## amorphous multicomponent oxide with In, Ga and Zn cations in a mole ratio of 1:4:1, O atom (neighbours Ga at 1.88 Å (which has 4 O), Ga at 1.93 Å (4 O), In at 2.31 Å (6 O); 2.22 Å from the defect) at an O vacancy (charge +2; the missing O was bonded to 1 Ga and 2 Zn; nearest metals Ga at 2.2 Å, Zn at 2.4 Å, Zn at 2.6 Å, Ga at 3.2 Å and Ga at 3.5 Å)
DFT-r2SCAN results
remark: such values missed their lab check; a learned potential made the glass; includes a lasting rearrangement of the glass
quadrupole coupling C_Q of ¹⁷O: -5.26 MHz
field-gradient asymmetry η: 0.81

## bare (-111)-oriented monoclinic HfO2 surface, one impact of a neutral 25 eV F atom, incidence ⊥ surface, O 0.80 Å off the incident axis at depth 1.2 Å, Hf 1.59 Å off it at depth 1.2 Å, slab T = 0 K, depth from the top host atom (+ below, − above)
r2SCAN molecular dynamics results
remark: one trajectory, not a mean
gain in potential energy (at 22.1 fs): 8.78 eV
gain in potential energy (at 29.5 fs): 4.58 eV
gain in potential energy (at 52 fs): 8.90 eV
gain in potential energy (at 120.3 fs): 11.48 eV
gain in potential energy (at 194.5 fs): 10.78 eV
gain in potential energy (at 276.8 fs): 9.71 eV

## amorphous In-Zn mixed oxide with a molar In-to-Zn ratio of 2:1, In atom (bonded to 6 O; 2.88 Å from the defect) at interstitial H (charge +1; as a hydroxyl; nearest metals Zn at 2.4 Å, In at 2.6 Å, Zn at 2.8 Å, In at 2.9 Å and In at 2.9 Å)
DFT-r2SCAN results
remark: such values missed their lab check, which had only other elements; a learned potential made the glass
quadrupole coupling C_Q of ¹¹⁵In: 316 MHz
field-gradient asymmetry η: 0.44

## amorphous Ga-Zn mixed oxide with a molar Ga-to-Zn ratio of 5:1, O atom (bonded to 3 Ga; 3.09 Å from the defect) at an O vacancy holding one H (charge +1; as H on metal; the missing O was bonded to 3 Ga; nearest metals Ga at 1.7 Å, Ga at 1.8 Å, Ga at 2.6 Å, Ga at 3.3 Å and Ga at 3.4 Å)
HSE06 on r2SCAN geometries results
remark: such values missed their lab check; a learned potential made the glass; includes a lasting rearrangement of the glass
quadrupole coupling C_Q of ¹⁷O: 6.03 MHz

## InAs (F-43m) with Mn on 3.12% of the In sites (5.6×10²⁰ cm⁻³), periodic array of neutral dopants, at the undoped r2SCAN+rVV10 lattice, no spin-orbit coupling
TASK on r2SCAN geometries results
remark: the same calculation in HSE06 missed its lab check
rise of the absorption edge: 0.280 eV
optical effective mass of the holes: 0.488 m_e
unscreened plasma energy: 1.25 eV

## amorphous multicomponent oxide with In, Ga and Zn cations in a mole ratio of 1:3:6, O atom (bonded to 4 Zn; 3.29 Å from the defect) at an O vacancy (charge 0; the missing O was bonded to 1 Ga and 3 Zn; nearest metals Zn at 1.7 Å, Zn at 1.7 Å, Zn at 1.9 Å, Ga at 2.1 Å and Ga at 3.3 Å)
LAK on r2SCAN geometries results
remark: such values missed their lab check; a learned potential made the glass
quadrupole coupling C_Q of ¹⁷O: 3.26 MHz

## As dangling bond (backed by two Ga and one In) with S in place of the As near the interface of Al2O3 on In0.5Ga0.5As(110), 0.6 Å beneath interface 1 in In0.5Ga0.5As, upper (110) In0.5Ga0.5As–Al2O3 interface
DFT-HSE06 results
remark: one site in one model; the defect moves or rebonds away from this site; not checked against measurements
passivation reaction energy (negative if exothermic) exchanging atoms with orthorhombic S8 and grey As (Fermi level at mid-gap of In0.5Ga0.5As): -0.72 eV

## quartz (O2Si) in P3_221, nearest-neighbor Cu_i–Ge_Si pair, charge 0, spin 1/2, about C1 symmetry, nucleus: O with 1 Si at 1.60 Å and 1 Ge at 1.77 Å, 3.44 Å from the atom with the most spin
r2SCAN on HSE06 geometries results
remark: this charge is never the stable one
quadrupole coupling eQVzz/h of ¹⁷O: -5.76 MHz
net spin on the atom (in its Voronoi cell): 0.037 electrons